monoclinic Cl5Cu (P2/m) by r2SCAN+rVV10 -> net moment 0.1 μB/atom
rhombohedral Al3CrMg2S8 (R-3m) by r²SCAN -> net moment 0.0 μB/atom
cubic F6Rb2Zn (Fm-3m) by r²SCAN -> net moment 0.0 μB/atom
tetragonal CuF4Sr (I4_1/a) by r2SCAN+U -> net moment 0.0 μB/atom
rhombohedral C2FeO6Tl (R-3) by r2SCAN+U -> net moment 0.0 μB/atom
monoclinic Ca2CoNbO6 (P2_1/m) by r2SCAN+U -> net moment 0.0 μB/atom
monoclinic FFeO3Te (P2_1/c) by r2SCAN+U -> net moment 0.0 μB/atom
orthorhombic AgAlCsF6 (Pnma) by r²SCAN -> net moment 0.0 μB/atom